First-principles data

## amorphous SiO2/largely crystalline HfO2 with an oxide layer of 75% Ca and 25% La
r²SCAN with HSE06's opening results
remark: a learned potential made the glass
computed slab gap: 4.878 eV

## a-SiO2/largely crystalline HfO2 with a mixed AlO_x–CaO_x layer (50% Al, 50% Ca)
r²SCAN with HSE06's opening results
remark: a learned potential made the glass
computed slab gap: 4.971 eV

## amorphous SiO2/largely crystalline HfO2 with an oxide layer of 50% Be and 50% Ho, at 10.9×10¹⁴ cations/cm²
r²SCAN with HSE06's opening results
remark: a learned potential made the glass; this method failed its lab check; 4f levels left out
computed slab gap: 5.002 eV

## amorphous SiO2/largely crystalline HfO2 with an oxide layer of 75% Sn and 25% La
r²SCAN with HSE06's opening results
remark: a learned potential made the glass
computed slab gap: 3.803 eV

## a-SiO2/largely crystalline HfO2 with a mixed AlO_x–BO_x layer (50% Al, 50% B)
r²SCAN with HSE06's opening results
remark: a learned potential made the glass
computed slab gap: 4.957 eV

## amorphous SiO2/largely crystalline HfO2 with an oxide layer of La
r²SCAN with HSE06's opening results
remark: a learned potential made the glass
computed slab gap: 4.994 eV

## amorphous SiO2/largely crystalline HfO2 with an oxide layer of 75% V and 25% Sc
r²SCAN with HSE06's opening results
remark: a learned potential made the glass
computed slab gap: 3.061 eV

## a-SiO2/largely crystalline HfO2 with a mixed SrO_x–TeO_x layer (75% Sr, 25% Te)
r²SCAN with HSE06's opening results
remark: a learned potential made the glass
computed slab gap: 4.440 eV